Q: What does DFT-r2SCAN give for BaPd5Ge2 (Immm)?
A: The plasma frequency is 3.88 eV, the rms Fermi velocity is 4.80 ×10⁵ m/s, the resistivity times mean free path is 16.7 ×10⁻¹⁶ Ω m², the lowest plasma frequency is 3.31 eV, the highest plasma frequency is 4.69 eV and the resistivity times mean free path along best axis is 12.3 ×10⁻¹⁶ Ω m².

Q: What does r²SCAN+rVV10 give for Y6Sb3As2Se (C2/m)?
A: The plasma frequency is 3.13 eV, the rms Fermi velocity is 7.38 ×10⁵ m/s, the resistivity times mean free path is 37.6 ×10⁻¹⁶ Ω m², the lowest plasma frequency is 2.93 eV, the highest plasma frequency is 3.26 eV and the resistivity times mean free path along best axis is 34.3 ×10⁻¹⁶ Ω m².